Formula & Space group & Case & Functional & Result \\
\hline
tetragonal Cu$_3$Si & I4/mmm & - & r²SCAN & least unscreened plasma energy over polarisations 6.92 eV; lowest plasmon 18.25 eV \\
tetragonal Co$_5$HfSc$_4$ & P4/mmm & - & r2SCAN + SOC & magnetic anisotropy constant -0.038 MJ/m³; magnetic anisotropy energy -0.0073 meV per magnetic atom \\
trigonal SZn & P3m1 & electron transport & HSE06 + SOC & Seebeck coefficient at 300 K (doping 1e+18 per cm³) -287 μV/K; Seebeck coefficient at 300 K (doping 1e+19 per cm³) -115 μV/K; Seebeck coefficient at 300 K (doping 1e+20 per cm³) -30 μV/K \\
FeTa2S4 & P-3m1 & - & r²SCAN & Neel temperature 125 K; mean field temperature 153 K; Curie Weiss temperature 120 K; magnon bandwidth 33 meV \\